Simulation summary

When C on B's site next to Mg on B's site in BN in F-43m (charge 0, Cs symmetry) is calculated with HSE06 at r2SCAN's lattice, the smallest bond length r(C–N) at the defect centre is 1.432 Å. When a C atom (in C4H12NO3Si; bonded to N and 3 C) of the adsorbed product of the step O-SiH2(NHtBu)* + O3 → O-SiH(NHtBu)(OOOH)* (earlier: SiH2(NHtBu)2 binds at O-H and loses NHtBu as tBuNH2) on (101) face of alpha-cristobalite SiO$_{2}$ carrying 4.9 hydroxyls per square nanometre as single silanols (coverage 0.61 × 10¹⁴ cm⁻²) is calculated with r2SCAN+rVV10 (remark: the product may have lower forms), the d(C–N) is 1.50 Å, the minimum C–C bond length is 1.52 Å, the upper end of the C–C bond-length range is 1.53 Å and the z − z(top heavy atom of the adsorbate-free surface) is 2.3 Å. When a C atom (in C16H40N4Ta, which has no bond to the surface; bonded to N and 3 C) of reacted Ta(NtBu)(NEt2)3 (turned into C16H40N4Ta (with H from the slab, with no bond to the surface)) on (0001)-oriented β-Si$_{3}$N$_{4}$ with surface concentrations of 6.0 × 10¹⁴ OH/cm² and 6.0 × 10¹⁴ NH/cm² (coverage 0.67 × 10¹⁴ cm⁻²) is calculated with r2SCAN+rVV10 (remark: the surface is metastable, as it has a lower form; other products may be lower), the d(C–N) is 1.44 Å, the d(C–C) is 1.53 Å and the z − z(top heavy atom of the adsorbate-free surface) is 6.5 Å.